Q: What does WC give for GaMg8 (001) [No. 139] (slab thickness = 8.8 Å)?
A: The E_vac − EF is 3.06 eV.

Q: What does vdW-DF-cx give for Ti3Se4STe [No. 8] (remark: doubtful: it includes the strain energy of another functional's geometry)?
A: The formation energy is -1.22 eV atom⁻¹.